Calculated properties

Crystal	Symmetry	Method	Result
FeRhPd2	Fm-3m	DFT (PBEsol)	volume 14 Å³ per atom
L12 MnPt3	Pm-3m	MACE-MPA-0 (machine-learned potential)	bulk modulus 241 GPa